With rigid-ion Morse (force field), we obtain for CoNiO2 (P2/m) (+1.6% biaxial strain in the (100) plane) a cell volume per atom of 10 Å³ per atom.